We ran HSE06 on ordered Zn0.5Cd0.5Al2O4 (F-43m) (remark: doubtful: it includes the strain energy of another functional's geometry) and found that its excess enthalpy over a mechanical mixture of Fd-3m CdAl2O4 and Fd-3m ZnAl2O4 is 16.66 meV atom⁻¹.